Calculated properties

NbRhPtAg (I-4m2) by SevenNet-0 (machine-learned potential) => frequency of the lowest Γ-point optical mode (negative values denote imaginary frequencies) 74.17 cm-1
LaRhAs (P6$_3$/mmc) by rev-vdW-DF2 => frequency of the lowest Γ-point optical mode (negative values denote imaginary frequencies) 64.83 cm-1
RbMgCl3 (Pm-3m) by PBEsol => frequency of the lowest Γ-point optical mode (negative values denote imaginary frequencies) 67.29 cm-1, mean electronic dielectric constant ε$_∞$ 2.914, directionally averaged long-wavelength refractive index 1.707, double refraction (n$_e$ − n$_o$) 0.000
gallium tantalate (Cmmm) by PET-OMAD-S (machine-learned potential) => frequency of the lowest Γ-point optical mode (negative values denote imaginary frequencies) 89.80 cm-1
β-tin by optB88-vdW => frequency of the lowest Γ-point optical mode (negative values denote imaginary frequencies) 42.45 cm-1
ordered In$_{0.4}$Sc$_{0.2}$Al$_{0.4}$N (R3m) by PBEsol => frequency of the lowest Γ-point optical mode (negative values denote imaginary frequencies) 55.96 cm-1
MgCaGe$_2$P$_4$ (I$\bar{4}$) by PET-OMat-S (machine-learned potential) => frequency of the lowest Γ-point optical mode (negative values denote imaginary frequencies) 90.54 cm-1
ScPdNi$_4$ (F$\bar{4}$3m), -3% uniaxial strain along [110] by r2SCAN => frequency of the lowest Γ-point optical mode (negative values denote imaginary frequencies) 122.7 cm-1
Rh$_3$Pt$_3$Au$_2$Zn$_4$ (I4/mmm), -1.6% uniaxial strain along [001] by SevenNet-0 (machine-learned potential) => frequency of the lowest Γ-point optical mode (negative values denote imaginary frequencies) 57.82 cm-1
V$_3$TiC$_2$Ge$_2$ (P3m1) by PET-OMat-S (machine-learned potential) => frequency of the lowest Γ-point optical mode (negative values denote imaginary frequencies) 108.6 cm-1
MnPtO$_4$ (I4$_1$md) by r2SCAN => frequency of the lowest Γ-point optical mode (negative values denote imaginary frequencies) -91.38 cm-1
TaTi$_5$C$_3$ (P31m) by PET-OMAD-S (machine-learned potential) => frequency of the lowest Γ-point optical mode (negative values denote imaginary frequencies) 178.1 cm-1
MgLuPt$_2$Al$_2$ (P$\bar{3}$m1) by MACE-MPA-0 (machine-learned potential) => frequency of the lowest Γ-point optical mode (negative values denote imaginary frequencies) 66.85 cm-1
Fe$_3$Ge (Fm$\bar{3}$m), +3% biaxial strain in the (110) plane, other dimensions held by MACE-MPA-0 (machine-learned potential) => frequency of the lowest Γ-point optical mode (negative values denote imaginary frequencies) 163.0 cm-1
AgCuAsO$_4$ (I$\bar{4}$), +1.5% shear strain between [100] and [001] by r2SCAN => frequency of the lowest Γ-point optical mode (negative values denote imaginary frequencies) 77.72 cm-1
tetragonal lead titanate (P4mm) by PBEsol => frequency of the lowest Γ-point optical mode (negative values denote imaginary frequencies) 93.61 cm-1